Computed values

[DD-RSH-CAM] α-Si3N4 [P31c, No. 159], Fe substituting for Si (Fe_{Si}), Wyckoff position 6c, coordinated by 4 N at an average distance of 1.74 Å: nearest-neighbour Fe–N distance, charge state -1 = 1.89 Å, off-center distance of the Fe dopant, charge state -1 = 0.07 Å, nearest-neighbour Fe–N distance, charge state -2 = 1.95 Å, off-center distance of the Fe dopant, charge state -2 = 0.09 Å